First-principles data

At the PBEsol on rescaled r2SCAN geometries level, an isolated 2.33 nm thick (100) slab of TiN [Fm-3m] (11-atomic-layer film with current flowing along [011] at 300 K) (remark: not checked against measurements) shows a ballistic conductance per unit width G/W of 36.6 G₀/nm, an area-normalized ballistic conductance of 1.22 ×10¹⁵ S/m², a (G_bal/A)/(G_bal/A)_bulk of 0.966 and a CRTA conductivity divided by the bulk value at identical τ of 0.925.
According to CCSD(T)//ωB97X-D3(BJ), the gas-phase dissociation RhBr3 → RhBr2 + Br (remark: not checked against measurements; a ground state's spin is unsure) has a D_0 of 1.85 eV.